First-principles data

clean (-111)-oriented monoclinic HfO2 surface, surface Hf atom (bonded to 6 O, and to N of the adsorbate; 1.0 Å below the adsorbate-free surface's top heavy atom; one of 2 alike) beside intact adsorbed SiH(NMe2)3, coverage 0.76 per nm² by PBEsol ΔSCF on r2SCAN+rVV10 geometries (remark: its lab check passed, but had no case like this; its calibration, in a metal, may not carry over; less sure for a transition metal in a compound) -> Hf 4f7/2 binding energy (referenced to the vacuum level of the adsorbate-free surface, calibrated to one measured line) 21.26 eV